| crystal | symmetry | method | result |
|---|---|---|---|
| Mg-Zr-Pd compound MgZrPd2 | Fm-3m | SevenNet-0 (machine-learned potential) | lowest optical phonon at the zone centre (negative if imaginary) 58.77 cm⁻¹ |
| Au3PO4 | P-3m1 | r2SCAN+D3(BJ) | volume 14.0 Å³/atom |